Within LAK on r2SCAN geometries, an O atom (of a hydroxyl; neighbours Ga at 1.98 Å (which has 5 O), In at 2.20 Å (6 O), Zn at 2.30 Å (5 O); H at 0.969 Å; 0.97 Å from the defect) at interstitial H (charge +1; as a hydroxyl; nearest metals Zn at 2.5 Å, Ga at 2.5 Å, In at 2.6 Å, Zn at 2.6 Å and In at 2.9 Å) in amorphous InGaZnO4 (remark: such values missed their lab check; a learned potential made the glass; includes a lasting rearrangement of the glass) is found to have a ¹⁷O quadrupole coupling C_Q (eQV_zz/h) of -6.44 MHz and an electric field gradient asymmetry parameter of 0.53.

An O atom (bonded to 2 In and 2 Zn at 1.94 to 2.25 Å) in a-InGaZnO (In:Ga:Zn = 2:1:1) (defect-free, quenched sample 6) was studied in r²SCAN (remark: such values missed their lab check; a learned potential made the glass), where its ¹⁷O quadrupole coupling C_Q (eQV_zz/h) equals 2.07 MHz and its electric field gradient asymmetry parameter equals 0.49.